| compound | space group | functional | result |
|---|---|---|---|
| tetragonal Sc3GaAlN5 | I4mm | hybrid DFT (HSE06) | formation energy -1.43 eV per atom |
| Sc4HfZrN4 | C2/m | TM | mean atomic volume 14.0 Å^3/atom |